Calculated properties

Formula  Space group  Theory  Remark  Formation energy per atom [eV per atom]
Ir2Mn3Se8  #12  r2SCAN  not the ground state  -0.5